First-principles data

compound, system, method, remark, lowest stable charge [e]
YAG (yttrium aluminium garnet), "substitutional cobalt on the aluminum site, 16a site, CN = 6 (O), d_avg = 1.92 Å", r²SCAN with HSE06 band edges, a charge may not be stable; the carriers may be the host's own; a further charge may be stable; this method missed its lab check, -2